Computed values

With DFT (r2SCAN), we obtain for Pd3Al [Pm-3m] a volume of 14.5 A^3/atom. Calculations on Fe5CoNi [Cm] with PET-OMat-S (machine-learned potential) yield a frequency of the lowest Γ-point optical mode (negative values denote imaginary frequencies) of 156.5 1/cm. Calculations on MgNi2 [Fd-3m] with DFT (PBEsol) yield a ΔE_f of -0.19 eV atom⁻¹. Experimentally, MgNi2 (P63/mmc) has a formation enthalpy of -55.2 kJ/mol. Calculations on C10H16N2O3Se4 [C2/c] (on the lattice of C10H16N2O3S4) with r2SCAN+D3(BJ) yield a frequency of the lowest Γ-point optical mode (negative values denote imaginary frequencies) of 17.53 1/cm. With hybrid DFT (HSE06), we obtain for Ga2BiSb [P-4m2] (P-4m2 order with 33% unlike pairs) (remark: doubtful: it includes the strain energy of another functional's geometry) a total energy minus that of the P-4m2 configuration in which 17% of pairs are unlike of 0.337 meV per atom. With DFT (PBEsol), we obtain for wolframite-type nickel(II) molybdate (at 20 GPa) a volume of 9.3 A^3/atom. Calculations on Fe2ZnSi [P4/mmm] (+1.5% uniaxial strain along [001]) with DFT (PBEsol) yield an average strain perpendicular to the loading direction of -0.495 %. Calculations on FePt6Ni [P4/mmm] (-1% biaxial strain in the (001) plane) with DFT (r2SCAN) yield a calculated band gap of 0.00 eV. With hybrid DFT (HSE06), we obtain for zinc telluride [P6_422] (-3.6% biaxial strain in the (11-20) plane, other dimensions held) a nearest-neighbor distance averaged over all atoms of 2.625 angstrom, a minimum first-shell coordination distance d_min of Te of 2.621 angstrom and a distance from Te to its farthest first-shell neighbor of 2.646 angstrom. Calculations on NbMoC2 [P-6m2] with DFT (r2SCAN) yield a volume of 10.9 A^3/atom. With r2SCAN+D3(BJ), we obtain for C8H14O6Te2 [P-1] a volume of 9.4 A^3/atom. With DFT (PBEsol), we obtain for wurtzite magnesium selenide [P6_3mc] (-2.25% uniaxial strain along [11-20], other dimensions held) a CBM effective mass of 0.19 mₑ.